Simulation summary

DFT-PBEsol gives perovskite SrTiO3 ((110) film clamped to the lattice of SrMoO3, space group P1, pseudocubic axes a ≤ b) (remark: the same calculation in PBEsol on the r2SCAN+rVV10 structure missed its lab check) an a-axis high-frequency permittivity ε_∞ of 6.02, a clamped-ion permittivity along the b axis of 5.98 and an optical dielectric constant along the c axis of 5.87. r²SCAN+rVV10//rev-vdW-DF2 gives the splitting of surface-bound TiI into titanium and iodine adatoms on the Si-terminated (021) face of TiSi₂ in the C49 structure (a axis shortest, b axis longest) (remark: the same calculation in rev-vdW-DF2 missed its lab check; the surface itself rearranges) an E_TS − E_IS, with the adsorbed reactant as initial state of 0.85 eV. scalar-relativistic PBE0 predicts that an isolated system of one neutral phosphorus atom and one neutral cadmium atom (most stable electronic state found, E = 0 for the dissociated atoms) (remark: not checked against measurements) has an interatomic potential energy U(r) at r = 0.6 Å of 772.4 eV, an interatomic potential energy U(r) at r = 0.7 Å of 474.9 eV, an interatomic potential energy U(r) at r = 0.8 Å of 289.8 eV, an interatomic potential energy U(r) at r = 0.9 Å of 176.4 eV, an interatomic potential energy U(r) at r = 1 Å of 109.9 eV and an interatomic potential energy U(r) at r = 1.1 Å of 70.18 eV. B3LYP-D4/C-PCM gives the first intermediate in the aqueous cleavage of the Si-Si bond of SiH2(OH)-SiH(SiH3)2 (a cluster model of silicon) by F⁻ (3 further explicit waters, etchant at 1 mol/L, associative path; at this point: adduct) a Si–Si distance to the leaving group of 2.365 angstrom, a Si–F bond distance (new bond) of 1.794 angstrom and an angle subtended at the central atom by the added group and the leaving group of 88 °.